Q: What does ωB97M-V/SMD//B3LYP-D4 with no outer waters give for [Ce(C5H7O2)(H2O)6]³⁺ dissolved in water (square antiprismatic, singlet, ligand bound by 2 carbonyl O; ligand, in any protonation state: acetylacetonate)?
A: The q_IAO(Ce) is 1.54 e, the intrinsic atomic orbital charge on the acetylacetonate ligand is 0.04 e, the average net charge per water ligand from IAO population analysis is 0.24 e and the maximum hydrogen IAO charge is 0.442 e.

Task: estimate the ωB97M-V/SMD//B3LYP-D4 with no outer waters result for [Ce(C6H6NO6)(H2O)5] in aqueous solution (distorted capped square antiprismatic, doublet, ligand bound by 1 amine N and 3 carboxyl O; ligand, in any protonation state: nitrilotriacetate).
Answer: q_IAO(Ce) 1.37 e, intrinsic atomic orbital charge on the nitrilotriacetate ligand -2.06 e, average net charge per water ligand from IAO population analysis 0.14 e, maximum hydrogen IAO charge 0.425 e and spin population ρ_s(Ce) 1.01

Task: estimate the ωB97M-V/SMD//B3LYP-D4 with no outer waters result for [Ce(C2H3O2)(OH)(H2O)6]²⁺ in aqueous solution (tricapped trigonal prismatic, singlet, ligand bound by 2 carboxyl O; ligand, in any protonation state: acetate).
Answer: q_IAO(Ce) 1.40 e, intrinsic atomic orbital (IAO) charge of the acetato ligand -0.42 e, average net charge per water ligand from IAO population analysis 0.20 e, IAO charge on the hydroxide ligand -0.18 e and maximum hydrogen IAO charge 0.434 e